Computed values

| crystal | symmetry | case | theory | remark | result |
|---|---|---|---|---|---|
| Ti5Si3 (titanium silicide) | P6_3/mcm | Mo impurity, rich limits set by the pure elements or spontaneous vacancies, ignoring other compounds | optB86b-vdW on r2SCAN geometries | the same calculation in r2SCAN missed its lab check; this route is in doubt | activation energy for Ti-vacancy-mediated diffusion at equilibrium under Ti-rich conditions, referenced to the most stable site 5.82 eV; equilibrium activation energy for diffusion by the Ti vacancy mechanism, relative to its most stable site (Si-rich limit) 4.57 eV |
| TiN (titanium nitride) | Fm-3m | Fe impurity, rich limits set by the pure elements or spontaneous vacancies, ignoring other compounds | PBEsol on r2SCAN geometries | the same calculation in r2SCAN missed its lab check | activation energy for Ti-vacancy-mediated diffusion at equilibrium under Ti-rich conditions, referenced to the most stable site 5.65 eV; equilibrium activation energy for diffusion by the N vacancy mechanism, relative to its most stable site (Ti-rich limit) 3.20 eV; equilibrium activation energy for diffusion by the Ti vacancy mechanism, relative to its most stable site (N-rich limit) 3.11 eV; activation energy for N-vacancy-mediated diffusion at equilibrium under N-rich conditions, referenced to the most stable site 10.82 eV |